Computed values

crystal  space group  theory  result
C4H4ClCuN2S  P-1  r²SCAN+rVV10  electron effective mass at 7° from the normal to the bc plane 2.5 m_e; electron effective mass at 5° from the b axis 9.9 m_e
AcPuO5  Immm  DFT-r2SCAN  me* along a 1.4 m_e; me*[010] 3.4 m_e; me* along c 19 m_e